formula  symmetry  functional  total magnetic moment per atom [μ_B/atom]
Ag3ReO5  P-3  r2SCAN meta-GGA  0.00
Fe3Co2RhSi2  P-4m2  r2SCAN meta-GGA  1.38